Simulation summary

pre-reactive complex for the protonolysis reaction MoF5 + HCl → MoClF4 + HF in the gas phase, doublet
functional: r2SCAN-D4//ωB97X-D3(BJ)
remark: not checked against measurements
relative enthalpy at 298 K (vs. separated reactants): -27.4 kJ/mol

tungsten (110) (clean starting surface, added oxygen coverage 7.1 nm⁻²), recoil ejection of O from the surface, kick along the outward normal to the O atom, which has 3 O-W bonds to the surface and is outermost, 0.85 nm² cell at 0 K
functional: r2SCAN molecular dynamics
remark: this method missed its lab check on differences between elements' cohesive energies
threshold recoil energy: 7.54 eV
ratio of the recoil energy threshold to the removal energy with atoms held fixed: 1.02

gaseous SiH2(NMe3), name: dihydrido(trimethylamine)silicon
functional: ωB97M-V//ωB97X-D3(BJ)
remark: not checked against measurements; the ion is at best metastable; a dipole-bound anion wouldn't show in this basis
EA (adiabatic, anion made up of loosely associated fragments): -0.21 eV

interstitial Mg atom in a-SiO2 with an OH:Si ratio of 1:6, charge +2, Fermi level at mid-gap, mean over cells' lowest sites
functional: r2SCAN meta-GGA
remark: not checked against measurements; the glass is a bond-switching model
solution energy referenced to bulk Mg: -1.04 eV
solution energy relative to a free Mg atom: -2.75 eV

bare, unpassivated amorphous InGaZnO4, C atom (in CH3Zn; bonded to 3 H and Zn) of reacted ZnMe2 (split into CH3Zn (on O) and CH3 (on In)), coverage 0.86 per nm²
functional: r2SCAN ΔSCF on r2SCAN+rVV10 geometries
remark: not checked against measurements; one small patch, and a learned potential made the glass; other products may be lower
core-level C 1s binding-energy shift (relative to C bonded to 3 H and Zn in gaseous ZnMe2): -0.75 eV
initial-state part of the C 1s shift (relative to C bonded to 3 H and Zn in gaseous ZnMe2): 0.59 eV
final-state (screening) part of the C 1s shift (relative to C bonded to 3 H and Zn in gaseous ZnMe2): -1.34 eV

Mg and Hf co-doped wurtzite Al0.75Sc0.25N (8.33% and 8.33% of cation sites, respectively), stress-free, one quasi-random Al28Sc12Hf4Mg4N48 cell
functional: r2SCAN+rVV10
volumetric mass density: 4.091 g/cm^3
effective IR-active phonon frequency for E ⊥ c: 602 cm-1
effective polar phonon frequency along c: 471 cm-1

Ag boundary self-diffusion along the Σ5 (310)[001] symmetrical tilt GB in fcc Ag
functional: RPBE
remark: the same calculation in r2SCAN missed its lab check
Ag vacancy formation energy: 0.42 eV
formation energy E_f of the Ag self-interstitial defect: 0.27 eV

Cu (Fm-3m), under a constant hydrostatic tension of 2 GPa
functional: r2SCAN meta-GGA
length of lattice vector a: 3.588 Å
experiment: Cu (cubic, Fm-3m) at ambient pressure: a = 3.61 Å

otherwise hydrogen-terminated Si(110) surface, reaction SiH2Cl2(g) → SiH2Cl* + Cl* (dissociative adsorption; SiH2Cl goes to the Ge atom and Cl to the Si atom) at two bonded surface atoms (bare Si and bare Ge), 1.25 nm² cell
functional: RPBE//r2SCAN+rVV10
remark: not checked against measurements
precursor-state adsorption energy before reaction (negative = bound): 0.26 eV
energy of the product relative to the separated reactants: -0.98 eV

gas-phase dissociation P(tBu)Cl2⁻ → P(tBu)Cl + Cl⁻
functional: ωB97M-V//ωB97X-D3(BJ)
remark: not checked against measurements
dissociation energy at 0 K: 0.69 eV

WAlB (Cmcm), (011) top surface, current in that plane and perpendicular to [100], single crystal with fully diffuse surfaces
functional: r2SCAN + a Boltzmann size-effect model
remark: not checked against measurements; its bulk resistivity comes from a calculation that missed its lab check
resistivity of a 5 nm wide square wire at 295 K: 191 μΩ-cm
resistivity of a 10 nm wide square wire at 295 K: 123 μΩ-cm
resistivity of a 20 nm wide square wire at 295 K: 88.0 μΩ-cm

hydroxylated m-HfO2(-111) (2.3 terminal OH and 2.3 μ-OH per nm²), gain peak (mostly the wag of CH2 bonded to C and S) in the infrared difference spectrum (after less before, reacting groups only, field normal to the surface, 20 cm-1 line width) of the step OH* + EtSH → SEt* + H2O, 1.3 nm² cell
functional: r2SCAN+rVV10
remark: such values missed their lab check in r2SCAN+rVV10; the product may have lower forms
harmonic vibrational frequency: 1279 cm-1